Computed values

HSE predicts that $\mathrm{W_{Mo}}$ in scheelite-type CaMoO$_{4}$ (#88) (1 of 8 replaced) (remark: doubtful: it includes the strain energy of another functional's geometry) has a substitution energy of -0.72 eV.

HSE predicts that Y$_{2}$Pd$_{6}$P$_{3}$ (#157) has a mean density of states in a window of roughly ±0.4 eV centred on E$_{F}$ of 0.359 states/eV per atom.

TASK gives neutral $\mathrm{V_{Ge}}$ (site 1 of 2) in ordered Sn$_{0.25}$Ge$_{0.75}$O$_{2}$ (#10) (simulation box of 48 atoms) a total spin magnetic moment of the cell of 4 μB and a max. atomic spin moment m$_{s}$ of 0.539 μB.

r²SCAN gives the (11$\bar{2}$0) surface plane of BaLaNO (#160) (11.3 Å slab) an electron affinity χ of 0.95 eV.

HSE12s gives the (110) surface of Fe3Co2Pt4Ni (Pmm2) (8.6 Å film) an electron work function of 4.68 eV.

PBE0 gives $\mathrm{P_{N}}$ in Ta$_{3}$Zn$_{2}$N (#213) (1 of 4 replaced) a calculated energy gap between occupied and unoccupied states of 0.000 eV.

HSE gives $\mathrm{Cd_{Bi}}$ in GeBi$_{2}$Te$_{4}$ (#166) (1 of 8 replaced) (remark: doubtful: it includes the strain energy of another functional's geometry) a substitution energy of 0.33 eV.

DFT-LDA gives the (10$\bar{1}$0) surface plane of YCu$_{3}$Ga$_{2}$ (#194) (7.1 Å slab) (remark: doubtful: it includes the strain energy of another functional's geometry) a specific surface energy of 2.00 J m⁻².

GGA-PBEsol predicts that V$_{3}$Cr$_{2}$W$_{3}$ (#69) has a mean density of states in a window of roughly ±0.4 eV centred on E$_{F}$ of 0.750 states/eV per atom and an excess enthalpy over a mechanical mixture of Im$\bar{3}$m V$_{3}$W$_{5}$ and Im$\bar{3}$m V$_{3}$Cr$_{5}$ of 53.08 meV/atom.

GAM predicts that the (110) surface of Mn3Au4 (I4/mmm) (11.7 Å film) (remark: not the ground state) has a net spin moment of 1.81 μ_B/atom.

HISS gives the (110) surface of K2MnHgCl6 (P-1) (14.4 Å film) (remark: not the ground state) a net spin moment of 0.50 μ_B/atom.

r²SCAN predicts that the (110) surface plane of YFeF$_{6}$ (#225) (8.7 Å slab) has a mean NN distance of 1.953 Å, a vertical distance between the film's topmost and bottommost nuclei of 8.379 Å and a shortest nearest-neighbor distance of 1.784 Å.